r2SCAN on r2SCAN+rVV10 geometries predicts that an O atom (in HO2; bonded to H and O) of reacted O2 (turned into HO2 (with H from the slab, on Si)) on α-cristobalite SiO2(101) bearing 4.9 Si-H bonds per nm² (at a coverage of 0.61/nm²) (remark: other products may be lower) has a Bader charge of O (ground state) of -0.64 e.